LC-ωPBE-D3(BJ)/SMD//B3LYP-D4 predicts that the aqueous cleavage of the Si-O bond of SiF-O at a corner of the cube Si8O12, whose other corners bear H (a cluster model of SiO2) by water (microsolvated by 3 additional waters, in pure water, associative channel) (remark: this method missed its lab check) has a Gibbs energy of the addition intermediate at 25 °C measured from the isolated reactants of 48.7 kJ/mol, a ΔG‡ of TS2 (Si–O scission with 2 H transfers, 25 °C) measured from the separated reactants of 63.2 kJ/mol and a relative Gibbs energy of the post-reaction complex (25 °C, separated reactants as zero) of 15.3 kJ/mol.
ωB97M-V/SMD//B3LYP-D4 gives aqueous Sn-O scission with HF as the etching species (Sn(OH)₂F-OSn(OH)₃ cluster for SnO₂) (3 additional explicit waters, etchant concentration 1 mol/L, via initial coordination of the entering group to the metal) (remark: this method missed its lab check; includes the metal's uptake of water; the metal may hold too few waters; forms with a further bridge, which can be much lower, were left out) a relative free energy of the pre-cleavage intermediate carrying a new non-aqua ligand on the metal (25 °C, sum of isolated reactants set to zero) of -134.4 kJ/mol and a free energy of the second transition state (Sn–O bond breaking and hydrogen transfer) with respect to the isolated reactants at 25 °C of -80.4 kJ/mol.
ωB97M-V/C-PCM//B3LYP-D4 predicts that Si-O bond breaking by H₃PO₄ (aqueous, SiO_xN_y cluster model Si(OSiH₃)₂(NH₂)-OSiH₃) (associative attack at 1 molar etchant, with 3 more water molecules included explicitly) (remark: this method missed its lab check) has a Gibbs energy of the addition intermediate at 25 °C measured from the isolated reactants of -22.6 kJ/mol.
r2SCAN-D4/SMD//B3LYP-D4 predicts that the cleavage of the Mo–O bond by aqueous F⁻ in the MoO₂(OH)-OMoO₂OH cluster model of MoO₃ (3 additional explicit waters, etchant concentration 1 mol/L, via initial coordination of the entering group to the metal) (remark: this method missed its lab check; includes the metal's uptake of water; the metal may hold too few waters; forms with a further bridge, which can be much lower, were left out) has a relative free energy of the pre-cleavage intermediate carrying a new non-aqua ligand on the metal (25 °C, sum of isolated reactants set to zero) of -61.4 kJ/mol, a free energy of the second transition state (Mo–O bond breaking and hydrogen transfer) with respect to the isolated reactants at 25 °C of -38.6 kJ/mol and a relative Gibbs energy of the post-reaction complex (25 °C, separated reactants as zero) of -43.2 kJ/mol.